When MgIn2SiN4 (space group I-42m) is calculated with DFT-PBEsol, the VRH shear modulus G is 72.76 GPa, the Young's modulus (Voigt–Reuss–Hill average) is 188.7 GPa, the elastic stiffness constant C11 is 228.5 GPa, the elastic stiffness constant C12 is 112.3 GPa and the elastic stiffness constant C13 is 131.1 GPa. When Sc3Au2Zn2In2 (space group Cm) (in the unit cell of Sc3Au2Al2Zn2) is calculated with SevenNet-0 (machine-learned potential), the VRH shear modulus G is 20.45 GPa, the Young's modulus (Voigt–Reuss–Hill average) is 57.88 GPa, the Poisson's ratio νH in the Hill approximation is 0.415, the aggregate compressional wave velocity VP is 3.964 km s⁻¹, the shear sound speed (polycrystalline) is 1.512 km s⁻¹ and the θD from elastic constants is 193.6 K. When MgZn3C4N8 (space group R-3m) is calculated with BEEF-vdW, the VRH shear modulus G is 33.13 GPa, the Young's modulus (Voigt–Reuss–Hill average) is 89.55 GPa, the elastic stiffness constant C11 is 130.9 GPa, the elastic stiffness constant C12 is 57.31 GPa and the elastic stiffness constant C13 is 63.13 GPa. We ran PET-MAD-S 1.6 (machine-learned potential) on SrCuAsF (space group P4/nmm) and found that its VRH shear modulus G is 27.93 GPa, its Young's modulus (Voigt–Reuss–Hill average) is 73.86 GPa, its elastic stiffness constant C11 is 106.3 GPa, its elastic stiffness constant C12 is 48.66 GPa, its elastic stiffness constant C13 is 59.31 GPa and its elastic stiffness constant C33 is 79.18 GPa. When Ga2STe2 (space group Imm2) is calculated with PET-OMat-S (machine-learned potential), the VRH shear modulus G is 15.47 GPa, the Young's modulus (Voigt–Reuss–Hill average) is 37.21 GPa, the Poisson's ratio νH in the Hill approximation is 0.203, the aggregate compressional wave velocity VP is 2.972 km s⁻¹, the shear sound speed (polycrystalline) is 1.815 km s⁻¹ and the θD from elastic constants is 191.7 K. We ran r²SCAN+D3(BJ) on GeTeS4 (space group P2/m) and found that its VRH shear modulus G is 19.30 GPa, its Young's modulus (Voigt–Reuss–Hill average) is 48.83 GPa and its Poisson's ratio νH in the Hill approximation is 0.265. We ran DFT-PBEsol on Ti4VAl3 (space group I4/mmm) and found that its VRH shear modulus G is 49.62 GPa, its Young's modulus (Voigt–Reuss–Hill average) is 132.0 GPa, its elastic stiffness constant C11 is 230.7 GPa, its elastic stiffness constant C12 is 35.56 GPa, its elastic stiffness constant C13 is 122.6 GPa and its elastic stiffness constant C33 is 140.1 GPa. We ran BLYP on vacancy-ordered double perovskite Rb2SnCl6 (space group Fm-3m) and found that its VRH shear modulus G is 4.07 GPa, its Young's modulus (Voigt–Reuss–Hill average) is 10.54 GPa, its elastic stiffness constant C11 is 12.87 GPa, its elastic stiffness constant C12 is 6.36 GPa and its elastic stiffness constant C44 is 4.73 GPa. When Ca2NiSi3 (space group P-62m) is calculated with PET-OMat-S (machine-learned potential), the VRH shear modulus G is 25.28 GPa, the Young's modulus (Voigt–Reuss–Hill average) is 66.31 GPa, the elastic stiffness constant C11 is 79.68 GPa, the elastic stiffness constant C12 is 42.86 GPa, the elastic stiffness constant C13 is 36.47 GPa and the elastic stiffness constant C33 is 153.1 GPa. We ran MACE-MPA-0 (machine-learned potential) on CrFe3S4 (space group P-43m) and found that its VRH shear modulus G is 12.82 GPa, its Young's modulus (Voigt–Reuss–Hill average) is 34.97 GPa, its elastic stiffness constant C11 is 101.7 GPa, its elastic stiffness constant C12 is 13.33 GPa, its elastic stiffness constant C44 is 3.65 GPa and its Poisson's ratio νH in the Hill approximation is 0.364. When CaRuFeGe2 (space group I-4m2) is calculated with PET-OMat-S (machine-learned potential), the VRH shear modulus G is 39.94 GPa, the Young's modulus (Voigt–Reuss–Hill average) is 104.9 GPa, the elastic stiffness constant C11 is 140.9 GPa, the elastic stiffness constant C12 is 55.46 GPa, the elastic stiffness constant C13 is 82.58 GPa and the elastic stiffness constant C33 is 121.5 GPa. We ran MACE-MPA-0 (machine-learned potential) on Ba3Cu4Sb4 (space group C2/m) and found that its VRH shear modulus G is 23.37 GPa, its Young's modulus (Voigt–Reuss–Hill average) is 59.39 GPa, its Poisson's ratio νH in the Hill approximation is 0.271, its aggregate compressional wave velocity VP is 3.409 km s⁻¹, its shear sound speed (polycrystalline) is 1.912 km s⁻¹ and its θD from elastic constants is 210.6 K.